According to r2SCAN meta-GGA, Co3Ta (space group R-3m) has a magnetization M of 0.47 μB/atom.

At the r2SCAN meta-GGA level, CrSbTe (space group P213) shows a magnetization M of 1.00 μB/atom.

According to r2SCAN meta-GGA, IrMn4Zr5 (space group P4/mmm) has a magnetization M of 0.00 μB/atom.

According to r²SCAN+rVV10, Fr5Sb2Br12 (space group C2/m) has a magnetization M of 0.05 μB/atom.

At the r2SCAN meta-GGA level, FeWNb6 (space group I4/mmm) shows a magnetization M of 0.00 μB/atom.

According to r2SCAN meta-GGA, TcNaRb2F6 (space group I4/mmm) has a magnetization M of 0.00 μB/atom.

At the r2SCAN meta-GGA level, RuSnCaO6 (space group P-31c) shows a magnetization M of 0.22 μB/atom.

At the r2SCAN meta-GGA level, Fe2Ce2O5S2 (space group I4/mmm) shows a magnetization M of 0.00 μB/atom.

According to r2SCAN meta-GGA, Mn3Mo13 (space group Amm2) has a magnetization M of 0.12 μB/atom.

At the r²SCAN+U level, Pu2GaKCl8 (space group P2/m) shows a magnetization M of 0.00 μB/atom.

At the r2SCAN meta-GGA level, PuCu3Se3 (space group R-3) shows a magnetization M of 0.00 μB/atom.

According to r²SCAN+rVV10, C2H2Cl2Cu2N3 (space group Pnna) has a magnetization M of 0.09 μB/atom.

According to r²SCAN+rVV10, PuK2SbS4 (space group P2/m) has a magnetization M of 0.00 μB/atom.

According to r2SCAN meta-GGA, Ga2MgLa6 (space group Immm) has a magnetization M of 0.07 μB/atom.

According to r²SCAN+U+rVV10, CuTlRbBr4 (space group P21) has a magnetization M of 0.00 μB/atom.

According to r2SCAN meta-GGA, RuCdLiF6 (space group P-31c) has a magnetization M of 0.11 μB/atom.

According to r²SCAN+U, Mn6Sr12O23 (space group P-1) has a magnetization M of 0.15 μB/atom.

At the r2SCAN meta-GGA level, Ni6GaSe2 (space group I4mm) shows a magnetization M of 0.03 μB/atom.

At the r²SCAN+U level, Co2Mg3O7 (space group Cmc21) shows a magnetization M of 0.17 μB/atom.

At the r2SCAN meta-GGA level, Sc6RhSe2 (space group P-62m) shows a magnetization M of 0.09 μB/atom.

According to r²SCAN+U, Rb4Pu3O10 (space group P21/c) has a magnetization M of 0.47 μB/atom.

At the r²SCAN+rVV10 level, C10H16CdN6NiO2 (space group C2/c) shows a magnetization M of 0.00 μB/atom.

At the r2SCAN meta-GGA level, La6SbO12 (space group R-3) shows a magnetization M of 0.05 μB/atom.

According to r2SCAN meta-GGA, UFr2Te3O12 (space group R-3m) has a magnetization M of 0.00 μB/atom.

According to r2SCAN meta-GGA, MgCoCrS4 (space group Imma) has a magnetization M of 0.00 μB/atom.

According to r2SCAN meta-GGA, ZnNi2FeN (space group P4/mmm) has a magnetization M of 0.00 μB/atom.

According to r2SCAN meta-GGA, SrGeOsO6 (space group C2) has a magnetization M of 0.00 μB/atom.

At the r2SCAN meta-GGA level, TiIn (space group Pmma) shows a magnetization M of 0.00 μB/atom.

According to r2SCAN meta-GGA, CoMn3As2 (space group P-4m2) has a magnetization M of 0.00 μB/atom.

According to r²SCAN+U, RuCoBiO6 (space group P312) has a magnetization M of 0.23 μB/atom.

According to r2SCAN meta-GGA, Mn2NiPd5 (space group I4/mmm) has a magnetization M of 1.31 μB/atom.

According to r²SCAN+U, colquiriite-type CrCaLiF6 has a magnetization M of 0.33 μB/atom.